Within GGA-PBEsol, NbTi2SiC4 in P3m1 is found to have a lowest optical phonon at the zone centre (negative if imaginary) of 77.37 cm⁻¹.